DFT results

With SevenNet-l3i5 (machine-learned potential), we obtain for the Be_B defect in InBNSb (P3m1) (1 of 9 replaced) a substitution energy of -0.4 eV.